Bi substituting for As (site 2 of 2) in orpiment (As2S3) in P21/c (1 in 16) was studied in rVV10, where its substitution energy equals -0.24 eV.
A Sn-on-Zr substitution in K2ZrTaO6 in Fm-3m, No. 225 (1 in 4) was studied in SevenNet-0 (machine-learned potential), where its substitution energy equals 5.23 eV.